Calculated properties

| compound | symmetry | system | functional | remark | substitution energy [eV] |
|---|---|---|---|---|---|
| Nb2Pt9Al | P4/mmm | Au substituting for Pt (site 3 of 4), 1 in 18 | r2SCAN+D3(BJ) | - | 1.5 |
| AlSb | F-43m | Br_Sb, on 1 of 16 sublattice sites | mBEEF | doubtful: it includes the strain energy of another functional's geometry | 2.3 |
| Hf2Pd9Sn | P4/mmm | Ag_Pd (site 1 of 4), on 1 of 18 sublattice sites | r2SCAN | - | 1.1 |
| PdNi4AlP | P4/mmm | Ge_Al, on 1 of 4 sublattice sites | MACE-MPA-0 (machine-learned potential) | - | 1.0 |
| Hf6NiTe2 | P31m | Se substituting for Te, 1 in 6 | AM05 | doubtful: it includes the strain energy of another functional's geometry | -0.6 |
| WPt | Amm2 | Ir_Pt (next to 4 Pt and 8 W), on 1 of 18 sublattice sites | r2SCAN | - | 0.1 |
| Mg3Ge2 | P43212 | Si substituting for Ge, 1 in 16 | r2SCAN | doubtful: it includes the strain energy of another functional's geometry | 0.3 |
| CaPdNi3B | P6/mmm | Ga_B, on 1 of 6 sublattice sites | r2SCAN | - | 1.5 |
| Ta5CN4 | P-6m2 | B_N (site 2 of 2), on 1 of 16 sublattice sites | rev-vdW-DF2 | doubtful: it includes the strain energy of another functional's geometry | 3.5 |
| Zr2Pd9Al | P4/mmm | Hf_Zr, on 1 of 4 sublattice sites | r2SCAN+SOC | doubtful: it includes the strain energy of another functional's geometry | -0.1 |
| Ni3Au3Te8 | R-3m | Cu_Au (6-fold site), on 1 of 6 sublattice sites | PBEsol | - | 0.0 |
| CuCNS | P63mc | Ni substituting for Cu, 1 in 8 | HSE06 | doubtful: it includes the strain energy of another functional's geometry | 0.4 |
| YMnGe | Pnma | Mo_Mn, on 1 of 8 sublattice sites | HSE06 | doubtful: it includes the strain energy of another functional's geometry | 0.5 |
| ordered Mg0.625Zn0.375 | C2/m | Ga_Zn (next to 8 Mg and 4 Zn), on 1 of 12 sublattice sites | PBEsol | doubtful | -0.1 |
| Sn5Ge5Si2 | P3m1 | Sb_Ge (site 1 of 5), on 1 of 15 sublattice sites | MACE-MPA-0 (machine-learned potential) | - | 0.3 |
| LiNb3O8 | P21/m | Zn substituting for Li, 1 in 4 | MS-PBEl | doubtful: it includes the strain energy of another functional's geometry | 2.8 |
| CaNb2Ir2 | I4/mmm | Ta_Nb, on 1 of 10 sublattice sites | MACE-MPA-0 (machine-learned potential) | - | -0.1 |
| Hf3Zr4TiN8 | R-3m | Cl substituting for N (next to 3 Hf and 3 Zr), 1 in 16 | SevenNet-l3i5 (machine-learned potential) | - | 3.4 |
| Cs2InF5 | P4/mmm | Rb_Cs, on 1 of 8 sublattice sites | HSE06 | - | 0.1 |
| Ti2RuZn | P4/mmm | Al_Zn, on 1 of 8 sublattice sites | PET-OMat-S (machine-learned potential) | - | -0.3 |
| MgPbF6 | R-3 | Bi_Pb, on 1 of 4 sublattice sites | r2SCAN+rVV10 | - | 0.0 |
| SnSb2Te4 | R-3m | Au_Sb, on 1 of 8 sublattice sites | PET-OMAD-S (machine-learned potential) | doubtful: it includes the strain energy of another functional's geometry | 0.5 |
| Ga2AlN2As | P3m1 | Si_Al (3-fold site), on 1 of 6 sublattice sites | r2SCAN | - | 3.2 |
| Cd3HgZn3Te7 | R3m | V substituting for Zn (site 1 of 3), 1 in 9 | MACE-MPA-0 (machine-learned potential) | doubtful | 1.5 |
| ordered Hf0.4Zr0.6Se2 | P-1 | S_Se (site 3 of 5), on 1 of 20 sublattice sites | r2SCAN+D3(BJ) | - | -0.5 |
| HfCrSi | Pnma | Ta_Hf, on 1 of 8 sublattice sites | rev-vdW-DF2 | doubtful: it includes the strain energy of another functional's geometry | 0.5 |
| ordered In0.25Ga0.75P0.25Sb0.75 | R3m | Ge_Ga, on 1 of 12 sublattice sites | PBEsol | - | 0.9 |
| ordered WS0.25Te1.75 | P1 | Ta_W (site 1 of 4), on 1 of 8 sublattice sites | optB88-vdW | - | -1.1 |
| ScGeSb3Te7 | P3m1 | Br_Te (site 6 of 7), on 1 of 28 sublattice sites | HSE06 | doubtful: it includes the strain energy of another functional's geometry | 0.2 |
| CoNi8 | I4/mmm | Cu_Ni (next to 1 Co and 11 Ni), on 1 of 24 sublattice sites | PET-OMat-S (machine-learned potential) | - | 0.2 |
| CaV2O6 | C2/m | Nb_V, on 1 of 6 sublattice sites | PBEsol | - | -0.7 |
| D019 WIr3 | P63/mmc | Ni substituting for Ir, 1 in 18 | r2SCAN | - | 0.6 |